Task: estimate the r2SCAN+rVV10//rev-vdW-DF2 result for the reaction CH3O* → HCHO* + H* on Mo(111) (remark: the same calculation in rev-vdW-DF2 missed its lab check).
Answer: activation barrier relative to the adsorbed reactant 0.67 eV

Task: estimate the optB88-vdW//rev-vdW-DF2 result for the reaction N2H4* → 2 NH2* on Rh(111) precovered with 6.0 Cl per nm² (1.01 nm² cell) (remark: the same calculation in rev-vdW-DF2 missed its lab check on clean surfaces' barriers; the barrier may be too low, as DFT didn't follow the whole path).
Answer: activation barrier relative to the adsorbed reactant 0.77 eV, activation energy of the reverse reaction from the separately adsorbed products 1.37 eV and ΔE_a,app (covered − clean), with gas-phase reference states 0.13 eV

Task: estimate the r2SCAN+rVV10//rev-vdW-DF2 result for Ru(CH2CHCHCH2)(ads) → Ru(ads) + CH2CHCHCH2(ads) on Ru(10-15) (remark: the same calculation in rev-vdW-DF2 missed its lab check).
Answer: activation barrier relative to the adsorbed reactant 0.95 eV

Q: What does optB88-vdW//rev-vdW-DF2 give for the formation of 2 H* from H2* on Ir(111) carrying 2.5 EtCp groups/nm² (surface cell area 1.61 nm²) (remark: the same calculation in rev-vdW-DF2 missed its lab check on clean surfaces' barriers; it may split as it lands; the saddle is mainly another motion than the bond's breaking)?
A: The activation barrier relative to the adsorbed reactant is 0.46 eV.